First-principles data

Calculations on Ag2Ba3S4 (C2/m) with PBEsol, with HSE06's band energies yield an acoustic phonons' share of the electrons' resistance, to the nearest 5% of 0.00 %, a momentum relaxation time of electrons of 15 fs, an electron mobility from full matrix elements, along the best axis of 78 cm²/(V s), a size of the Seebeck coefficient with 10¹⁸ electrons per cm³, by that model of 320 μV/K, an electrons' density-of-states mass on HSE06's bands of 0.34 mₑ and an acoustic phonons' share of the holes' resistance, to the nearest 5% of 0.00 %. Calculations on moganite (silica) (C2/c) with HSE06 yield a theoretical band gap of 7.77 eV. When SiO2 (quartz, P3121) is measured, the band gap is 9.0 eV (approximate). Calculations on BeCd3S4 (I-42m) with r2SCAN, Reuss's bound at 300 K yield a Reuss bulk modulus at 300 K by r2SCAN of 66.2 GPa. Calculations on BiAgP2Se6 (R-3) with an optimally tuned hybrid (PBE-based) yield a tuned share of exact exchange at short range of 28.3 % and a spread of the Wannier function that it's tuned on of 2.49 Å². With r²SCAN, we obtain for AlNiHf(20-21) surface (P-62m) (ISPIN = 1) a surface energy of 2.24 J/m2. Calculations on GaIn3O6 (R-3) with r2SCAN+rVV10 with independent particles and HSE06's gap, at 589 nm yield a birefringence at 589 nm, if that lies below the direct gap of 0.020 and a refractive index at 589 nm, if that lies below the direct gap of 2.02. Calculations on Zr4N5 (I4/m) with r²SCAN yield a volume of 13.1 Å³/atom. Calculations on Sc2NaS3(10-13) surface (P-3m1) with r²SCAN yield a surface energy of 0.59 J/m2. With r²SCAN, we obtain for B20 manganese monosilicide(100) surface (P213) a work function of 4.38 eV. Calculations on GaKSb4 (Pnma) with r²SCAN yield a volume of 33.5 Å³/atom. With r2SCAN+rVV10, we obtain for SnZnAg2Te4(110) surface (I-4) a surface energy of 0.51 J/m2. Calculations on InCoHf2 (P4/mmm) with r²SCAN (remark: the magnetic order is undecided) yield a net moment of 0.33 μB/atom. With r2SCAN+rVV10, we obtain for ReGd2C2 (Pnma) an energy of formation of -0.48 eV/atom. Calculations on rock-salt MgSe (Fm-3m) with r²SCAN yield a lattice thermal conductivity in its best direction at 300 K by the Boltzmann equation in r2SCAN of 10.68 W/(m K). Calculations on Hf3BN2 (Immm) with r²SCAN yield a coherence length without defects in r2SCAN of 1129 nm, a London penetration depth without defects in r2SCAN of 44 nm, a product of λ and the phonons' mean square energy in r2SCAN of 908 meV², a logarithmic mean energy of the phonons that couple in r2SCAN of 31.6 meV and a depairing current density without defects of 4.6 MA/cm². Calculations on ZnPd5Mn2(110) surface (Cmmm) with r²SCAN yield a surface energy of 1.72 J/m2. With AMSET without the carriers' screening of phonons (r2SCAN's bands fitted to HSE06's, with spin-orbit coupling), we obtain for MgAg2GeS4 (Pc) (temperature: 900, bands: hse06, carriers: electrons, doping: 19) a Seebeck coefficient with 10¹⁹ electrons per cm³ at 900 K by AMSET of -257 μV/K, a peak power factor with electrons at 900 K by AMSET of 4.3 μW/(cm K²), a peak power factor with electrons at 900 K by AMSET along the best axis of 4.6 μW/(cm K²), a ratio of the best axis's peak power factor with electrons at 900 K by AMSET to the worst axis's at that doping of 1.2 and a peak figure of merit with electrons at 900 K for an assumed lattice of 0.32. With Boltzmann equation in r2SCAN+rVV10, we obtain for Ba8P5Br (I-4) (temperature: 600) a mean lattice thermal conductivity at 600 K by the Boltzmann equation in r2SCAN of 0.69 W/(m K), a lattice thermal conductivity in its worst direction at 600 K by the Boltzmann equation in r2SCAN of 0.69 W/(m K), a ratio of the best direction's lattice thermal conductivity to the worst's at 600 K by the Boltzmann equation in r2SCAN of 1.03, a mean width of the phonons, as a share of their frequency, at 600 K by the Boltzmann equation in r2SCAN of 6.74 % and a share of the lattice thermal conductivity that is tunnelling between modes at 600 K by the Boltzmann equation in r2SCAN of 30.42 %. Calculations on ZrTe4 (P4/mcc) with r²SCAN yield an energy of formation of -0.66 eV/atom. Calculations on Ni3GeS (Pmc21) with GGA-PBEsol yield a volume of 13.2 Å³/atom. With r²SCAN, we obtain for Ta5N6 (P63/mcm) a density of 13.53 g/cm³, an energy above competing phases of 18 meV/atom, a cohesive energy of 7.54 eV/atom and a states at Fermi level of 0.35 per eV per atom. Calculations on MgCu2GeTe4 (I-42m) with perturbation theory (r2SCAN) yield an electronic permittivity, as AMSET was given it of 12.6. With r2SCAN+U, we obtain for quadruple perovskite Sn4Cu3SrO12 a free path beyond which half of the heat is carried at 300 K by the Boltzmann equation in r2SCAN+U of 75.4 nm and a share of the heat-carrying phonons' scattering that is by four-phonon collisions at 300 K by the Boltzmann equation in r2SCAN+U of 5.0 %. With r2SCAN+U, we obtain for Ni4B2S6O25 (P-3) a free path beyond which half of the heat is carried at 300 K by the Boltzmann equation in r2SCAN+U of 49.3 nm and a share of the heat-carrying phonons' scattering that is by four-phonon collisions at 300 K by the Boltzmann equation in r2SCAN+U of 16.9 %.